Compound	System	Method	Remark	Result
Mn solute at the CSL-matched Mo(110)‖Ru(0001) interface	one solute atom per 1.05 nm², matched at 15:16 surface cells, rotated by 24.7°, Ru strained by 3% and 0.9%	PBEsol	the same calculation in r2SCAN missed its lab check; an idealized interface, with no sites tried inside the Ru	Δ(2γ_int) per solute atom in the Rice-Wang model, solute on the Ru fracture surface (negative = embrittling) 0.38 eV
In at a Σ = 13 (31-40)[0001] symmetric tilt GB in hexagonal close-packed Ru	one solute atom per 0.83 nm²	PBEsol	only its sign in r2SCAN was checked against measurements	change in Griffith work of interfacial separation per solute atom (Rice-Wang, negative if embrittling), solute kept at the site where cleavage finds it -1.26 eV
interstitial C at the Si-terminated CoSi2(111)/N-terminated WC-type TaN(0001) coincidence interface	one solute atom per 0.86 nm², matched at 7:12 surface cells, rotated by 10.9°, TaN strained by -2.2% and -2.2%	PBEsol	the same calculation in r2SCAN missed its lab check; an idealized interface, with no sites tried inside the TaN; it's nearly two separate defects in one place; a lower structure may exist; the clean interface may be only metastable; a lower, rearranged form isn't counted; the conductor would break within itself first; the fracture surfaces are metastable	Rice-Wang change in cleavage work per impurity atom (negative when embrittling), impurity left on the CoSi2 side of the cleaved interface 1.31 eV
Si substituting for Ni at the coincidence interface of NiAl(110) with Si-terminated 3C-SiC(111)	one solute atom per 1.16 nm², matched at 10:14 surface cells, rotated by 10.9°, SiC strained by 1.4% and -0.6%	RPBE	the same calculation in r2SCAN missed its lab check; an idealized interface, with no sites tried inside the SiC; includes a transfer of charge that parted faces wouldn't have	Rice-Wang change in cleavage work per impurity atom (negative when embrittling), impurity left on the SiC side of the cleaved interface -1.18 eV
Mo on Si sites at the (211) twin boundary in C11b WSi2	one solute atom per 0.85 nm²	r2SCAN	not checked against measurements	ΔW_sep per solute atom (Rice-Wang), solute at the most stable site of either fracture surface, negative for embrittlement 0.17 eV; change in work of separation per area, solute in the most favourable surface site on either side of the fracture 0.03 J/m²; fracture-surface segregation energy, lowest over the sites of both surfaces, relative to substitutional solute in bulk WSi2 (negative = attractive) -3.09 eV
hydrogen atom occupying an interstitial hole at the (11-21) twin grain boundary in WC-type TaN	one solute atom per 0.66 nm²	PBEsol	not checked against measurements	ΔW_sep per solute atom (Rice-Wang), solute at the most stable site of either fracture surface, negative for embrittlement -1.75 eV
N interstitial at the Σ9 (221)/[1-10] symmetric tilt GB in CsCl-type NiAl	one solute atom per 0.74 nm²	r2SCAN	not checked against measurements; on the faces it's nearly two separate defects; may not be fully relaxed; the cut leaves faces that lie above the crystal's plain ones	ΔW_sep per solute atom (Rice-Wang), solute at the most stable site of either fracture surface, negative for embrittlement -1.05 eV; change in work of separation per area, solute in the most favourable surface site on either side of the fracture -0.23 J/m²; solute segregation energy to the free surface of NiAl, interstitial bulk reference, most favourable site on either fracture surface (negative favours segregation) -2.41 eV
substitutional Ti on Ni sites at the NiAl(110)/TaN(0001) interface (WC-type TaN, Ta-terminated)	one solute atom per 1.51 nm², matched at 13:20 surface cells, rotated by 16.1°, TaN strained by 1.5% and -0.6%	PBEsol	the same calculation in r2SCAN missed its lab check; an idealized interface, with no sites tried inside the TaN; the conductor would break within itself first	Rice-Wang change in cleavage work per impurity atom (negative when embrittling), impurity left on the TaN side of the cleaved interface 0.38 eV
In segregant at the Ti-terminated Mo(110)/TiN(111) coincidence interface	one solute atom per 0.98 nm², matched at 14:13 surface cells, rotated by 0.8°, TiN strained by 0.2% and -2.7%	PBEsol	the same calculation in r2SCAN missed its lab check; an idealized interface, with no sites tried inside the TiN	Rice-Wang change in cleavage work per impurity atom (negative when embrittling), impurity left on the TiN side of the cleaved interface -0.87 eV
W-site Al at the commensurate tetragonal WSi2(110)/TiN(111) heterointerface, N-terminated on the TiN side	one solute atom per 0.71 nm², matched at 4:9 surface cells, rotated by 0.2°, TiN strained by 1.2% and 0.4%	r2SCAN	this method missed its lab check; an idealized interface, with no sites tried inside the TiN; the fracture surfaces are metastable	Rice-Wang change in cleavage work per impurity atom (negative when embrittling), impurity left on the WSi2 side of the cleaved interface -0.22 eV; change in ideal work of separation per unit area on solute segregation, solute remaining on the WSi2 surface -0.05 J/m²
interstitial B at the coincidence interface of Al-terminated θ-CuAl2(001) with Ti(0001)	one solute atom per 1.08 nm², matched at 3:15 surface cells, rotated by 15°, Ti strained by 0.1% and -3.6%	r2SCAN	this method missed its lab check; an idealized interface, with no sites tried inside the Ti; the partner has distorted; may depend strongly on the coverage; the host has moments that may be an artifact; the interface was relaxed in a higher electronic state; a lower, rearranged form isn't counted; the conductor would break within itself first; the fracture surfaces are metastable	Δ(2γ_int) per solute atom in the Rice-Wang model, solute on the Ti fracture surface (negative = embrittling) 0.20 eV; ΔW_sep (solute on the Ti fracture surface) 0.03 J/m²
B interstitial at the coincidence-lattice interface between NiAl(110) and N-terminated wurtzite AlN(000-1)	one solute atom per 0.93 nm², matched at 8:11 surface cells, rotated by 12.4°, AlN strained by 3.7% and -2.7%	RPBE	the same calculation in r2SCAN missed its lab check; an idealized interface, with no sites tried inside the AlN; the fracture surfaces are metastable; the conductor would break within itself first; includes a transfer of charge that parted faces wouldn't have	Rice-Wang change in cleavage work per impurity atom (negative when embrittling), impurity left on the AlN side of the cleaved interface -3.69 eV